DFT results

Q: What does PBEsol on r²SCAN+rVV10 geometries give for perovskite SrTiO3 with 1 In for Ti and 1 Ta for Ti in 4 formula units (lowest arrangement found, stress-free, space group P1, pseudocubic axes a ≤ b ≤ c) (remark: not checked against measurements)?
A: The average Born effective charge of In along the a axis is 3.92 e, the average In Born charge Z* parallel to b is 3.92 e, the average Born effective charge of In along the c axis is 4.20 e, the average Born effective charge of Ta along the a axis is 6.56 e, the average Ta Born charge Z* parallel to b is 6.56 e and the average Born effective charge of Ta along the c axis is 7.83 e.

Task: estimate the DFT (r2SCAN) result for an In atom (bonded to 5 O at 2.10 to 2.20 Å) in amorphous In-Zn-O with In:Zn = 1:3 (defect-free, quenched sample 1) (remark: such values missed their lab check, which had only other elements; a learned potential made the glass; the sign means little, as η is near 1).
Answer: ¹¹⁵In C_Q 218 MHz and η (EFG) 0.92